formula; case; method; remark; result
amorphous In-Zn-O with In:Zn = 1:2; "Zn atom (bonded to 4 O; 3.86 Å from the defect) at an O vacancy (charge +2; the missing O was bonded to 1 In and 3 Zn; nearest metals Zn at 2.5 Å, In at 2.8 Å, Zn at 2.9 Å, Zn at 3.0 Å and Zn at 3.1 Å)"; LAK on r²SCAN geometries; "such values missed their lab check; a learned potential made the glass"; ⁶⁷Zn C_Q 21.5 MHz
amorphous Ga-Zn oxide (Ga:Zn = 1:5); "Zn atom (bonded to 4 O; 3.00 Å from the defect) at an O vacancy with one H 2.1 Å away (charge -1; as H on metal; the missing O was bonded to 1 Ga and 2 Zn; the metals nearest to the vacant site are Ga at 1.4 Å, Zn at 1.7 Å, Zn at 1.7 Å, Zn at 2.9 Å and Ga at 3.2 Å)"; DFT (r2SCAN); "such values missed their lab check; a learned potential made the glass; metals trap two of the electrons, and in HSE06 such forms are almost never as stable as charge +1; the sign means little, as η is near 1"; "⁶⁷Zn C_Q 20.1 MHz; asymmetry parameter η of the electric field gradient tensor 0.96"
amorphous Ga-Zn-O with Ga:Zn = 1:1; "Zn atom (bonded to 4 O; 3.85 Å from the defect) at an O vacancy holding one H (charge -1; as H on metal; the missing O was bonded to 2 Ga and 1 Zn; nearest metals Ga at 1.4 Å, Ga at 2.0 Å, Zn at 2.0 Å, Ga at 3.3 Å and Ga at 3.5 Å)"; LAK on r²SCAN geometries; "such values missed their lab check; a learned potential made the glass; metals trap two of the electrons; includes a lasting rearrangement of the glass"; ⁶⁷Zn C_Q -29.0 MHz
amorphous InGaZnO_x (In/Ga/Zn molar ratio 5/1/3); "Zn atom (bonded to 5 O; to 4 O without the defect; 2.98 Å from the defect) at an O vacancy with one H 3.7 Å away (charge +1; as H on metal; the missing O was bonded to 3 In and 1 Zn; the metals nearest to the vacant site are Zn at 1.6 Å, In at 2.1 Å, In at 2.6 Å, Zn at 3.0 Å and In at 3.0 Å)"; LAK on r²SCAN geometries; "such values missed their lab check; a learned potential made the glass"; ⁶⁷Zn C_Q 16.9 MHz
amorphous InGaZnO_x (In/Ga/Zn molar ratio 2/1/3); "Zn atom (bonded to 4 O; 2.77 Å from the defect) at an O vacancy holding one H (charge +1; as H on metal; the missing O was bonded to 3 In and 1 Zn; nearest metals In at 2.0 Å, In at 2.1 Å, Zn at 2.5 Å, In at 2.6 Å and Zn at 3.2 Å)"; LAK on r²SCAN geometries; "such values missed their lab check; a learned potential made the glass; the sign means little, as η is near 1"; ⁶⁷Zn C_Q 20.8 MHz
amorphous InGaZnO_x (In/Ga/Zn molar ratio 3/1/1); "Zn atom (bonded to 4 O; 2.89 Å from the defect) at an O vacancy holding one H (charge +1; as H on metal; the missing O was bonded to 3 In and 1 Zn; nearest metals In at 2.1 Å, In at 2.2 Å, Zn at 2.6 Å, In at 2.7 Å and Zn at 2.9 Å)"; HSE06 on r²SCAN geometries; "such values missed their lab check; a learned potential made the glass; the sign means little, as η is near 1"; ⁶⁷Zn C_Q 20.9 MHz
amorphous In-Zn oxide (In:Zn = 2:1); "Zn atom (with a share of the trapped electrons; neighbours O at 1.96, 1.98 and 2.07 Å; nearest metal In at 2.62 Å; 3.88 Å from the defect) at interstitial H (charge -1; as a hydroxyl; nearest metals Zn at 2.5 Å, In at 2.6 Å, In at 2.6 Å, Zn at 2.7 Å and In at 2.9 Å)"; LAK on r²SCAN geometries; "such values missed their lab check; a learned potential made the glass; it may ionize in a larger cell; metals trap two of the electrons, and in HSE06 such forms are almost never as stable as charge +1; includes a lasting rearrangement of the glass; the sign means little, as η is near 1"; "⁶⁷Zn C_Q -15.3 MHz; asymmetry parameter η of the electric field gradient tensor 0.98"
amorphous In-Zn-O with In:Zn = 1:3; "Zn atom (bonded to 4 O; 2.90 Å from the defect) at interstitial H (charge -1; as a hydroxyl; nearest metals Zn at 2.4 Å, Zn at 2.9 Å, In at 2.9 Å, Zn at 2.9 Å and In at 3.0 Å)"; HSE06 on r²SCAN geometries; "such values missed their lab check; a learned potential made the glass; it may ionize in a larger cell; metals trap two of the electrons, and in HSE06 such forms are almost never as stable as charge +1; includes a lasting rearrangement of the glass"; ⁶⁷Zn C_Q 18.5 MHz
amorphous In-Zn-O with In:Zn = 1:5; "Zn atom (bonded to 4 O; 3.48 Å from the defect) at an O vacancy (charge +2; the missing O was bonded to 1 In and 3 Zn; nearest metals Zn at 2.2 Å, In at 2.3 Å, Zn at 2.3 Å, Zn at 2.5 Å and Zn at 3.3 Å)"; DFT (r2SCAN); "such values missed their lab check; a learned potential made the glass; the sign means little, as η is near 1"; "⁶⁷Zn C_Q 11.0 MHz; asymmetry parameter η of the electric field gradient tensor 0.95"
amorphous Ga-Zn-O with Ga:Zn = 5:1; "Zn atom (bonded to 4 O; 2.81 Å from the defect) at an O vacancy holding two H (charge 0; as two H on metals; the missing O was bonded to 3 Ga; nearest metals Ga at 1.7 Å, Ga at 1.9 Å, Ga at 2.1 Å, Zn at 2.9 Å and Ga at 3.0 Å)"; DFT (r2SCAN); "such values missed their lab check; a learned potential made the glass"; "⁶⁷Zn C_Q -17.7 MHz; asymmetry parameter η of the electric field gradient tensor 0.70"
amorphous Ga-Zn-O with Ga:Zn = 1:2; "Zn atom (bonded to 4 O; 2.72 Å from the defect) at an O vacancy (charge 0; the missing O was bonded to 1 Ga and 3 Zn; nearest metals Zn at 1.4 Å, Ga at 1.7 Å, Zn at 2.5 Å, Zn at 2.7 Å and Zn at 2.8 Å)"; DFT (r2SCAN); "such values missed their lab check; a learned potential made the glass"; "⁶⁷Zn C_Q 26.1 MHz; asymmetry parameter η of the electric field gradient tensor 0.84"
amorphous InGaZnO_x (In/Ga/Zn molar ratio 1/3/2); "Zn atom (bonded to 4 O; 2.85 Å from the defect) at an O vacancy holding two H (charge +2; as one H on metal and a hydroxyl; the missing O was bonded to 1 Ga and 3 Zn; nearest metals Zn at 1.8 Å, Zn at 1.9 Å, Ga at 2.2 Å, Zn at 2.9 Å and Ga at 3.3 Å)"; LAK on r²SCAN geometries; "such values missed their lab check; a learned potential made the glass"; ⁶⁷Zn C_Q 35.6 MHz
amorphous In-Ga-Zn oxide (In:Ga:Zn = 5:1:6); "Zn atom (bonded to 4 O; 2.41 Å from the defect) at interstitial H (charge -1; as a hydroxyl; nearest metals Zn at 2.4 Å, In at 2.4 Å, Zn at 2.4 Å, In at 2.5 Å and Zn at 2.9 Å)"; HSE06 on r²SCAN geometries; "such values missed their lab check; a learned potential made the glass; the structure isn't a minimum in HSE06; it may ionize in a larger cell; metals trap two of the electrons, and in HSE06 such forms are almost never as stable as charge +1"; ⁶⁷Zn C_Q -19.6 MHz
amorphous Ga-Zn-O with Ga:Zn = 2:1; "Zn atom (with a share of the trapped electrons; neighbours O at 1.95, 1.98 and 2.06 Å; nearest metal Ga at 2.31 Å; 2.45 Å from the defect) at interstitial H (charge -1; as a hydroxyl; nearest metals Zn at 2.2 Å, Zn at 2.5 Å, Ga at 2.5 Å, Ga at 2.7 Å and Ga at 2.7 Å)"; DFT (r2SCAN); "such values missed their lab check; a learned potential made the glass; the structure isn't a minimum in HSE06; metals trap two of the electrons; includes a lasting rearrangement of the glass; the sign means little, as η is near 1"; "⁶⁷Zn C_Q -20.0 MHz; asymmetry parameter η of the electric field gradient tensor 0.98"
amorphous InGaZnO_x (In/Ga/Zn molar ratio 2/1/1); "Zn atom (bonded to 5 O; 3.70 Å from the defect) at an O vacancy with one H 2.1 Å away (charge -1; as H on metal; the missing O was bonded to 2 In and 1 Ga; the metals nearest to the vacant site are Ga at 1.5 Å, In at 1.7 Å, In at 2.3 Å, Ga at 3.8 Å and In at 3.9 Å)"; LAK on r²SCAN geometries; "such values missed their lab check; a learned potential made the glass; metals trap two of the electrons, and in HSE06 such forms are almost never as stable as charge +1"; ⁶⁷Zn C_Q -10.8 MHz
amorphous In-Ga-Zn oxide (In:Ga:Zn = 3:1:2); "Zn atom (bonded to 4 O; 2.91 Å from the defect) at interstitial H (charge -1; as a hydroxyl; nearest metals Zn at 2.6 Å, In at 2.8 Å, Ga at 2.8 Å, In at 2.8 Å and Zn at 2.9 Å)"; LAK on r²SCAN geometries; "such values missed their lab check; a learned potential made the glass; it may ionize in a larger cell; metals trap two of the electrons, and in HSE06 such forms are almost never as stable as charge +1"; ⁶⁷Zn C_Q -15.1 MHz
amorphous In-Ga-Zn oxide (In:Ga:Zn = 1:2:1); "Zn atom (bonded to 4 O; 2.53 Å from the defect) at interstitial H (charge -1; as a hydroxyl; nearest metals Zn at 2.5 Å, Zn at 2.5 Å, Ga at 2.6 Å, Ga at 2.6 Å and Ga at 2.9 Å)"; DFT (r2SCAN); "such values missed their lab check; a learned potential made the glass; metals trap two of the electrons, and in HSE06 such forms are almost never as stable as charge +1; includes a lasting rearrangement of the glass; the sign means little, as η is near 1"; "⁶⁷Zn C_Q 19.8 MHz; asymmetry parameter η of the electric field gradient tensor 0.98"
amorphous In-Ga-Zn oxide (In:Ga:Zn = 1:1:4); "Zn atom (bonded to 4 O; 3.78 Å from the defect) at an O vacancy holding two H (charge 0; as two H on metals; the missing O was bonded to 1 In, 1 Ga and 2 Zn; nearest metals Ga at 1.8 Å, Zn at 2.1 Å, In at 2.4 Å, Zn at 2.6 Å and Ga at 3.3 Å)"; HSE06 on r²SCAN geometries; "such values missed their lab check; a learned potential made the glass"; ⁶⁷Zn C_Q 16.1 MHz
amorphous In-Zn oxide (In:Zn = 1:1); "Zn atom (bonded to 4 O; 3.75 Å from the defect) at interstitial H (charge -1; as H on metal; nearest metals Zn at 1.6 Å, In at 1.9 Å, Zn at 2.2 Å, In at 3.2 Å and In at 3.2 Å)"; DFT (r2SCAN); "such values missed their lab check; a learned potential made the glass; usually not the lowest form at this charge"; "⁶⁷Zn C_Q 35.9 MHz; asymmetry parameter η of the electric field gradient tensor 0.18"
amorphous InGaZnO4 (a-InGaZnO4); "Zn atom (bonded to 4 O; 3.85 Å from the defect) at interstitial H (charge -1; as H on metal; nearest metals In at 1.8 Å, In at 2.2 Å, Zn at 2.4 Å, Ga at 3.1 Å and Ga at 3.3 Å)"; DFT (r2SCAN); "such values missed their lab check; a learned potential made the glass; usually not the lowest form at this charge; includes a lasting rearrangement of the glass; the sign means little, as η is near 1"; "⁶⁷Zn C_Q -16.7 MHz; asymmetry parameter η of the electric field gradient tensor 0.93"
amorphous InGaZnO_x (In/Ga/Zn molar ratio 2/3/1); "Zn atom (bonded to 5 O; 3.35 Å from the defect) at an O vacancy with one H 6.0 Å away (charge -1; as H on metal; the missing O was bonded to 1 In and 2 Ga; the metals nearest to the vacant site are In at 2.0 Å, Zn at 2.3 Å, Ga at 2.5 Å, Ga at 3.0 Å and In at 3.1 Å)"; HSE06 on r²SCAN geometries; "such values missed their lab check; a learned potential made the glass; it may ionize in a larger cell; metals trap two of the electrons, and in HSE06 such forms are almost never as stable as charge +1"; ⁶⁷Zn C_Q -10.8 MHz
amorphous InGaZnO_x (In/Ga/Zn molar ratio 1/4/1); Zn atom (bonded to 5 O at 1.95 to 2.42 Å), defect-free, quenched sample 6; LAK on r²SCAN geometries; "such values missed their lab check; a learned potential made the glass"; ⁶⁷Zn C_Q 20.8 MHz
amorphous InGaZnO_x (In/Ga/Zn molar ratio 1/3/6); "Zn atom (bonded to 5 O; 2.66 Å from the defect) at an O vacancy holding one H (charge +1; as H on metal; the missing O was bonded to 1 Ga and 3 Zn; nearest metals Zn at 1.6 Å, Ga at 2.3 Å, Zn at 2.5 Å, Ga at 3.0 Å and Zn at 3.2 Å)"; DFT (r2SCAN); "such values missed their lab check; a learned potential made the glass"; "⁶⁷Zn C_Q 15.7 MHz; asymmetry parameter η of the electric field gradient tensor 0.75"
amorphous In-Zn-O with In:Zn = 5:1; "Zn atom (bonded to 4 O; 3.11 Å from the defect) at interstitial H (charge -1; as H on metal; nearest metals In at 1.9 Å, In at 2.0 Å, In at 2.9 Å, Zn at 3.1 Å and Zn at 3.4 Å)"; LAK on r²SCAN geometries; "such values missed their lab check; a learned potential made the glass; usually not the lowest form at this charge; the sign means little, as η is near 1"; ⁶⁷Zn C_Q -22.0 MHz